SrTlSn (space group No. 186)
functional: DFT (r2SCAN)
r2SCAN resistivity of a square wire of width 8 nm at 300 K: 48.7 μΩ·cm

NaZnPS4 (space group I-4)
functional: r2SCAN+rVV10
theoretical minimum direct energy gap: 3.48 eV